Calculated properties

Compound	Space group	System	Functional	Remark	Result
Mg8Al	I4/mmm	-	HSE	-	volume 22.1 Å³/atom
Ag2MnSeO6	R3	-	HSE	-	largest spin moment on one atom 2.950 μB; median energy of the optical transitions 6.377 eV
Cs2VI5Br	I4mm	-	SevenNet-0 (machine-learned potential)	doubtful: it relaxed to a cell whose proportions differ from the given one's by over 8%	formation energy -1.17 eV/atom
VWAs2	Pmc2_1	-	MACE-MPA-0 (machine-learned potential)	-	formation energy -0.26 eV/atom
Mn2Cu9Sb	P4/mmm	at 1.5 GPa	DFT-LDA	-	density of states within about 0.4 eV of the Fermi level 0.601 states/eV per atom; spin polarisation near the Fermi level -46.69 %; largest spin moment on one atom 3.385 μB
Ca3HfTiO7	I4mm	-	SevenNet-l3i5 (machine-learned potential)	-	lowest optical phonon at the zone centre (negative if imaginary) -155.7 cm⁻¹
In2GaBN4	Amm2	-	LAK	-	theoretical band gap 0.88 eV
Hf4ScGaN2	P-6m2	-	PET-OMat-S (machine-learned potential)	-	lowest optical phonon at the zone centre (negative if imaginary) 44.46 cm⁻¹